| Crystal | Space group | System | Theory | Remark | Result | experiment |
|---|---|---|---|---|---|---|
| Co3Al2Ga | P-3m1 | - | r²SCAN | - | density 7.354 g/cm3; avg. NN distance r_NN 2.440 Å; a-axis lattice constant 3.999 Å; length of lattice vector c 4.900 Å; mean Al–neighbor distance (8 nearest neighbors) 2.449 Å; mean Ga–neighbor distance (8 nearest neighbors) 2.449 Å | - |
| Al2GaAs3 | R3 | - | r²SCAN | - | density 4.220 g/cm3; avg. NN distance r_NN 2.455 Å; a-axis lattice constant 6.931 Å; length of lattice vector c 19.77 Å; mean As-site bond distance (CN = 4) 2.458 Å | - |
| gallium antimonate | P2/c | - | HSE06 | - | density 6.715 g/cm3; avg. NN distance r_NN 1.952 Å; a-axis lattice constant 4.541 Å; cell parameter along the b axis 5.551 Å; length of lattice vector c 5.013 Å; lattice angle β of the conventional cell 90.83 degrees | GaSbO4 (tetragonal, P42/mnm): density 6.54 g/cm³ (powder, experimental density) |
| Mn9CoPt2 | P-3m1 | - | PBEsol | not the ground state | density 11.63 g/cm3; avg. NN distance r_NN 2.408 Å; a-axis lattice constant 5.045 Å; length of lattice vector c 6.114 Å; mean Co–neighbor distance (12 nearest neighbors) 2.470 Å; mean Pt–neighbor distance (12 nearest neighbors) 2.538 Å | - |
| CsBr3 | P-1 | - | HSE06 | - | density 3.073 g/cm3; avg. NN distance r_NN 2.819 Å; a-axis lattice constant 7.258 Å; cell parameter along the b axis 7.463 Å; length of lattice vector c 8.531 Å; mean Cs-site bond distance (CN = 8) 3.778 Å | - |
| Ru3LiSi2 | P4/mmm | - | r²SCAN | - | density 8.206 g/cm3; avg. NN distance r_NN 2.475 Å; a-axis lattice constant 2.912 Å; length of lattice vector c 8.741 Å; mean Li-site bond distance (CN = 14) 2.716 Å | - |
| Ba2HgBiSb | P21/m | - | r²SCAN | - | density 6.790 g/cm3; avg. NN distance r_NN 3.218 Å; a-axis lattice constant 8.875 Å; cell parameter along the b axis 5.206 Å; length of lattice vector c 9.255 Å; lattice angle β of the conventional cell 112.8 degrees | - |
| YCu5Sb | P4/mmm | - | PBEsol | - | density 7.501 g/cm3; avg. NN distance r_NN 2.693 Å; a-axis lattice constant 3.885 Å; length of lattice vector c 7.752 Å; mean distance between the Cu site and its first-shell neighbors 2.832 Å | - |
| LaSc2Ga2N5 | R-3m | - | r²SCAN | - | density 6.178 g/cm3; avg. NN distance r_NN 2.243 Å; a-axis lattice constant 3.239 Å; length of lattice vector c 38.91 Å; mean La-site bond distance (CN = 6) 2.478 Å | - |
| Zr3S2Se4 | P-3m1 | - | r2SCAN+rVV10 | - | density 4.889 g/cm3; avg. NN distance r_NN 2.650 Å; a-axis lattice constant 3.750 Å; length of lattice vector c 18.23 Å; mean Zr-site bond distance (CN = 6) 2.650 Å | - |
| Rb2Ag2ThO4 | C2/m | - | HSE06 | - | density 6.341 g/cm3; avg. NN distance r_NN 2.214 Å; a-axis lattice constant 13.35 Å; cell parameter along the b axis 3.825 Å; length of lattice vector c 9.715 Å; lattice angle β of the conventional cell 133.9 degrees | - |
| ZrCu2 | Cmcm | - | r²SCAN | - | density 7.805 g/cm3; avg. NN distance r_NN 2.594 Å; a-axis lattice constant 3.581 Å; cell parameter along the b axis 11.88 Å; length of lattice vector c 4.367 Å; mean distance between the Cu site and its first-shell neighbors 2.709 Å | - |
| diiron triselenide | R-3c | - | r²SCAN | - | density 7.155 g/cm3; avg. NN distance r_NN 2.371 Å; a-axis lattice constant 6.163 Å; length of lattice vector c 14.76 Å; mean Fe-site bond distance (CN = 6) 2.379 Å | - |
| YRh2NiB | P4/mmm | - | r²SCAN | - | density 8.714 g/cm3; avg. NN distance r_NN 2.207 Å; a-axis lattice constant 4.180 Å; length of lattice vector c 3.973 Å; mean Y-site bond distance (CN = 12) 2.907 Å | - |
| BaCaW2O8 | I-4 | - | r²SCAN | - | density 6.230 g/cm3; avg. NN distance r_NN 1.921 Å; a-axis lattice constant 5.469 Å; length of lattice vector c 12.00 Å; mean Ca–neighbor distance (8 nearest neighbors) 2.556 Å; mean Ba–neighbor distance (8 nearest neighbors) 2.688 Å | - |
| Cu2ZnGeTeS3 | Cm | - | r²SCAN | - | density 4.959 g/cm3; avg. NN distance r_NN 2.326 Å; a-axis lattice constant 7.785 Å; cell parameter along the b axis 7.658 Å; length of lattice vector c 6.695 Å; lattice angle β of the conventional cell 124.9 degrees | - |
| Pb3Zn3SeTe5 | P3m1 | pressurized to 1.5 GPa | r²SCAN | - | density 6.328 g/cm3; avg. NN distance r_NN 2.756 Å; mean Pb-site bond distance (CN = 4) 3.109 Å | - |
| KNbO2 | R3m | - | r²SCAN | - | density 5.351 g/cm3; avg. NN distance r_NN 2.267 Å; a-axis lattice constant 3.004 Å; length of lattice vector c 19.53 Å; mean K-site bond distance (CN = 6) 2.623 Å | - |
| CaPd2As3P | Imm2 | - | r²SCAN | - | density 5.554 g/cm3; avg. NN distance r_NN 2.447 Å; a-axis lattice constant 5.478 Å; cell parameter along the b axis 7.518 Å; length of lattice vector c 7.385 Å; mean P–neighbor distance (4 nearest neighbors) 2.332 Å | - |
| KRb3SeTe | R3m | - | r²SCAN | - | density 2.992 g/cm3; avg. NN distance r_NN 3.489 Å; a-axis lattice constant 5.815 Å; length of lattice vector c 28.55 Å; mean Rb–neighbor distance (4 nearest neighbors) 3.571 Å; mean K–neighbor distance (4 nearest neighbors) 3.547 Å | - |
| CdMg2Zn2Se5 | R3m | - | r²SCAN | - | density 4.504 g/cm3; avg. NN distance r_NN 2.516 Å; a-axis lattice constant 4.143 Å; length of lattice vector c 51.07 Å; mean Mg-site bond distance (CN = 4) 2.555 Å | - |
| BaScCuTe3 | Cmcm | - | r²SCAN | - | density 5.880 g/cm3; avg. NN distance r_NN 2.815 Å; a-axis lattice constant 4.342 Å; cell parameter along the b axis 14.80 Å; length of lattice vector c 11.05 Å; mean distance between the Te site and its first-shell neighbors 2.727 Å | - |
| TiTa3N4 | P-6m2 | - | PBEsol | - | density 12.93 g/cm3; avg. NN distance r_NN 2.184 Å; a-axis lattice constant 2.901 Å; length of lattice vector c 11.40 Å; mean Ta-site bond distance (CN = 6) 2.211 Å | - |
| NiRh3Si8 | Pm-3m | - | r²SCAN | - | density 5.672 g/cm3; avg. NN distance r_NN 2.350 Å; a-axis lattice constant 5.576 Å; mean Ni–neighbor distance (8 nearest neighbors) 2.318 Å; mean Rh–neighbor distance (8 nearest neighbors) 2.448 Å | - |